Computed values

According to ωB97X-D3(BJ), the post-reaction complex for the gas-phase ligand metathesis Rh(CH2CHCH2)3 + GeH4 → RhH(CH2CHCH2)2 + GeH3CH2CHCH2 (singlet state) has an entropy change from the isolated reactants at 298 K and 1 bar of -149.4 J/(mol K) and a Hirshfeld fragment charge (first reactant) of 0.01 e.

According to ωB97X-D3(BJ), the product complex of the gas-phase abstraction Ti(N(CH3)2)2Cl2 + O → Ti(CH3NCH2)(N(CH3)2)Cl2 + OH (2S+1 = 3) has an entropy change from the isolated reactants at 298 K and 1 bar of -100.1 J/(mol K), a r(Ti–O) for the extra bond linking the two reactants of 1.82 Å, a MBO of the extra Ti–O bond between the two reactants of 1.04, a Hirshfeld fragment charge (first reactant) of 0.38 e and a total spin population on the atoms of the first reactant of 2.00.

At the ωB97X-D3(BJ) level, the reactant complex of the gas-phase abstraction Ru(cod)(CO)3 + OH → Ru(cyclo[CH2CH2CHCHCH2CHCHCH])(CO)3 + H2O (doublet; cod: 1,5-cyclooctadiene) shows an entropy change from the isolated reactants at 298 K and 1 bar of -117.0 J/(mol K), a r(Ru–O) for the extra bond linking the two reactants of 2.04 Å, a MBO of the extra Ru–O bond between the two reactants of 0.76, a Hirshfeld fragment charge (first reactant) of 0.31 e and a total spin population on the atoms of the first reactant of 0.97.

According to ωB97X-D3(BJ), the reactant complex of the gas-phase ligand exchange SiH2(CH3)(N(CH3)2) + AlH3 → SiH3N(CH3)2 + AlH2(CH3) (singlet) has an entropy change from the isolated reactants at 298 K and 1 bar of -160.0 J/(mol K), a r(N–Al) for the extra bond linking the two reactants of 2.04 Å, a MBO of the extra N–Al bond between the two reactants of 0.50 and a Hirshfeld fragment charge (first reactant) of 0.31 e.

At the ωB97X-D3(BJ) level, the pre-reaction complex of the gas-phase protolysis W(CH3O)2Cl3 + CH3OH → W(CH3O)3Cl2 + HCl (multiplicity = 2) shows an entropy change from the isolated reactants at 298 K and 1 bar of -171.2 J/(mol K), a Hirshfeld fragment charge (first reactant) of -0.24 e and a total spin population on the atoms of the first reactant of 0.98.

At the ωB97X-D3(BJ) level, the pre-reaction complex of the gas-phase protolysis InF3 + CH3CH2OH → In(CH3CH2O)F2 + HF (singlet state) shows an entropy change from the isolated reactants at 298 K and 1 bar of -141.9 J/(mol K) and a Hirshfeld fragment charge (first reactant) of -0.30 e.

At the ωB97X-D3(BJ) level, the reactant complex of the gas-phase abstraction Sc(Me-amd)Cp2 + H → Sc(CH3NC(CH2)NCH3)Cp2 + H2 (doublet; Me-amd: N,N'-dimethylacetamidinate) shows an entropy change from the isolated reactants at 298 K and 1 bar of -61.6 J/(mol K), a Hirshfeld fragment charge (first reactant) of -0.01 e and a total spin population on the atoms of the first reactant of 0.01.

According to ωB97X-D3(BJ), the gas-phase TaHF4···BH3 adduct formed prior to ligand exchange to TaH2F3 and BH2F (singlet state) has an entropy change from the isolated reactants at 298 K and 1 bar of -169.6 J/(mol K), a r(Ta–B) for the extra bond linking the two reactants of 2.26 Å, a MBO of the extra Ta–B bond between the two reactants of 0.60, a r(Ta–H) for the extra bond linking the two reactants of 2.08 Å, a MBO of the extra Ta–H bond between the two reactants of 0.30 and a r(H–B) for the extra bond linking the two reactants of 1.25 Å.

According to ωB97X-D3(BJ), the pre-reaction complex of the gas-phase protolysis Ti(CH3O)2F2 + CH3OH → Ti(CH3O)3F + HF (singlet state) has an entropy change from the isolated reactants at 298 K and 1 bar of -174.1 J/(mol K) and a Hirshfeld fragment charge (first reactant) of -0.21 e.

According to ωB97X-D3(BJ), the post-reaction complex of the gas-phase protolysis TiHBr3 + H2 → TiH2Br2 + HBr (singlet state) has an entropy change from the isolated reactants at 298 K and 1 bar of -85.5 J/(mol K) and a Hirshfeld fragment charge (first reactant) of -0.04 e.

According to ωB97X-D3(BJ), the product complex of the gas-phase ligand exchange Rh(C2H4)2(acac) + AlCl3 → Rh(C2H4)2Cl + Al(acac)Cl2 (singlet; acac: acetylacetonate) has an entropy change from the isolated reactants at 298 K and 1 bar of -166.3 J/(mol K), a r(Rh–Cl) for the extra bond linking the two reactants of 2.40 Å, a MBO of the extra Rh–Cl bond between the two reactants of 0.49 and a Hirshfeld fragment charge (first reactant) of 0.19 e.

At the ωB97X-D3(BJ) level, an intermediate of the gas-phase ligand exchange RuF5 + Al(CH3)2Cl → RuClF4 + Al(CH3)2F (quartet, with both the old and the new bonds) shows an entropy change from the isolated reactants at 298 K and 1 bar of -161.1 J/(mol K), a r(F–Al) for the extra bond linking the two reactants of 1.77 Å, a MBO of the extra F–Al bond between the two reactants of 0.69, a Hirshfeld fragment charge (first reactant) of -0.38 e and a total spin population on the atoms of the first reactant of 2.00.

According to ωB97X-D3(BJ), the pre-reaction complex of the gas-phase protolysis MoO(NH2)Cl3 + NH3 → MoO(NH2)2Cl2 + HCl (singlet state) has an entropy change from the isolated reactants at 298 K and 1 bar of -159.2 J/(mol K) and a Hirshfeld fragment charge (first reactant) of -0.23 e.

At the ωB97X-D3(BJ) level, the reactant complex of the gas-phase protolysis Ni(tmeda)Cl2 + (CH3)2NNH2 → Ni(CH3N(CH3)NH)(tmeda)Cl + HCl (triplet; tmeda: tetramethylethylenediamine) shows an entropy change from the isolated reactants at 298 K and 1 bar of -200.0 J/(mol K), a Hirshfeld fragment charge (first reactant) of -0.10 e and a total spin population on the atoms of the first reactant of 1.93.

At the ωB97X-D3(BJ) level, the reactant complex of the gas-phase protolysis ScCp2Cl + HCOOH → Sc(HCOO)Cp2 + HCl (singlet state) shows an entropy change from the isolated reactants at 298 K and 1 bar of -180.3 J/(mol K) and a Hirshfeld fragment charge (first reactant) of -0.11 e.

According to ωB97X-D3(BJ), the product complex of the gas-phase silylation YCp3 + SiH4 → Y(SiH3)Cp2 + CpH (singlet) has an entropy change from the isolated reactants at 298 K and 1 bar of -110.9 J/(mol K) and a Hirshfeld fragment charge (first reactant) of 0.31 e.

According to ωB97X-D3(BJ), the reactant complex of the gas-phase protolysis Sc(OH)2Cl + H2O → Sc(OH)3 + HCl (singlet) has an entropy change from the isolated reactants at 298 K and 1 bar of -125.6 J/(mol K) and a Hirshfeld fragment charge (first reactant) of -0.24 e.

At the ωB97X-D3(BJ) level, the product complex of the gas-phase protolysis RhCp(CO)2 + CH3SH → Rh(CH3S)(CO)2 + CpH (singlet state) shows an entropy change from the isolated reactants at 298 K and 1 bar of -164.6 J/(mol K) and a Hirshfeld fragment charge (first reactant) of 0.19 e.

At the ωB97X-D3(BJ) level, the pre-reaction complex of the gas-phase protolysis RuF5 + CH3CH2OH → Ru(CH3CH2O)F4 + HF (total spin 3/2) shows an entropy change from the isolated reactants at 298 K and 1 bar of -169.0 J/(mol K), a Hirshfeld fragment charge (first reactant) of -0.29 e and a total spin population on the atoms of the first reactant of 2.98.

At the ωB97X-D3(BJ) level, the post-reaction complex of the gas-phase protolysis InFI2 + HI → InI3 + HF (singlet state) shows an entropy change from the isolated reactants at 298 K and 1 bar of -130.5 J/(mol K) and a Hirshfeld fragment charge (first reactant) of -0.04 e.

At the ωB97X-D3(BJ) level, a ligand-transfer intermediate in the gas-phase reaction HfI4 + TiCl4 → HfClI3 + TiCl3I (spin multiplicity 1, containing both the breaking and the forming bonds) shows an entropy change from the isolated reactants at 298 K and 1 bar of -151.4 J/(mol K) and a Hirshfeld fragment charge (first reactant) of 0.08 e.

According to ωB97X-D3(BJ), the product complex of the gas-phase ligand exchange MoOCl4 + In(CH3)3 → MoO(CH3)Cl3 + In(CH3)2Cl (singlet) has an entropy change from the isolated reactants at 298 K and 1 bar of -178.8 J/(mol K), a r(Cl–In) for the extra bond linking the two reactants of 2.58 Å, a MBO of the extra Cl–In bond between the two reactants of 0.40 and a Hirshfeld fragment charge (first reactant) of -0.16 e.

According to ωB97X-D3(BJ), the pre-reaction complex of the gas-phase protolysis MoO(NH2)2Cl2 + NH3 → MoO(NH2)3Cl + HCl (singlet state) has an entropy change from the isolated reactants at 298 K and 1 bar of -138.4 J/(mol K) and a Hirshfeld fragment charge (first reactant) of -0.22 e.

At the ωB97X-D3(BJ) level, an intermediate of the gas-phase ligand exchange ZrHCl3 + BH3 → ZrH2Cl2 + BH2Cl (singlet, with both the old and the new bonds) shows an entropy change from the isolated reactants at 298 K and 1 bar of -148.8 J/(mol K), a r(Zr–B) for the extra bond linking the two reactants of 2.41 Å, a MBO of the extra Zr–B bond between the two reactants of 0.36, a r(Zr–H) for the extra bond linking the two reactants of 2.17 Å, a MBO of the extra Zr–H bond between the two reactants of 0.20 and a Hirshfeld fragment charge (first reactant) of 0.10 e.

At the ωB97X-D3(BJ) level, the pre-reaction complex of the gas-phase protolysis Al(CH3)2(OH) + H2O → Al(CH3)(OH)2 + CH4 (singlet state) shows an entropy change from the isolated reactants at 298 K and 1 bar of -140.7 J/(mol K) and a Hirshfeld fragment charge (first reactant) of -0.24 e.

At the ωB97X-D3(BJ) level, the post-reaction complex for the gas-phase ligand metathesis WO2Cl2 + AlH(CH3)2 → WH(O)2Cl + Al(CH3)2Cl (singlet state) shows an entropy change from the isolated reactants at 298 K and 1 bar of -176.1 J/(mol K), a r(O–Al) for the extra bond linking the two reactants of 1.88 Å, a MBO of the extra O–Al bond between the two reactants of 0.61 and a Hirshfeld fragment charge (first reactant) of -0.05 e.

According to ωB97X-D3(BJ), the reactant complex of the gas-phase protolysis Cu(P(CH3)3)(acac) + HCOOH → Cu(P(CH3)3)(HCOO) + Hacac (singlet; Hacac: acetylacetone (enol), acac: acetylacetonate) has an entropy change from the isolated reactants at 298 K and 1 bar of -172.1 J/(mol K) and a Hirshfeld fragment charge (first reactant) of 0.10 e.

At the ωB97X-D3(BJ) level, the product complex of the gas-phase ligand exchange MoCl5 + In(CH3)3 → Mo(CH3)Cl4 + In(CH3)2Cl (doublet) shows an entropy change from the isolated reactants at 298 K and 1 bar of -194.0 J/(mol K), a r(Cl–In) for the extra bond linking the two reactants of 2.59 Å, a MBO of the extra Cl–In bond between the two reactants of 0.38, a Hirshfeld fragment charge (first reactant) of -0.16 e and a total spin population on the atoms of the first reactant of 1.03.

At the ωB97X-D3(BJ) level, the product complex of the gas-phase ligand exchange Mo((CH3)3CN)2(N(CH3)2)2 + Al(CH3)3 → Mo((CH3)3CN)2(N(CH3)2)(CH3) + Al(N(CH3)2)(CH3)2 (singlet state) shows an entropy change from the isolated reactants at 298 K and 1 bar of -258.0 J/(mol K), a r(N–Al) for the extra bond linking the two reactants of 1.93 Å, a MBO of the extra N–Al bond between the two reactants of 0.58 and a Hirshfeld fragment charge (first reactant) of 0.23 e.

According to ωB97X-D3(BJ), the product complex of the gas-phase protolysis Ni(CH2CHCH2)Cp + CH3CH2OH → Ni(CH3CH2O)Cp + CH3CHCH2 (singlet state) has an entropy change from the isolated reactants at 298 K and 1 bar of -171.5 J/(mol K) and a Hirshfeld fragment charge (first reactant) of 0.25 e.

At the ωB97X-D3(BJ) level, the pre-reaction complex of the gas-phase oxidative addition PtCl2(CO) + H2S → PtH(SH)Cl2(CO) (singlet state) shows an entropy change from the isolated reactants at 298 K and 1 bar of -147.2 J/(mol K) and a Hirshfeld fragment charge (first reactant) of -0.30 e.

At the ωB97X-D3(BJ) level, the reactant complex of the gas-phase protolysis Ta((CH3)3CN)(N(CH3)2)3 + N2H4 → Ta((CH3)3CN)(N(CH3)2)2(NH2NH) + HN(CH3)2 (singlet) shows an entropy change from the isolated reactants at 298 K and 1 bar of -166.5 J/(mol K) and a Hirshfeld fragment charge (first reactant) of -0.18 e.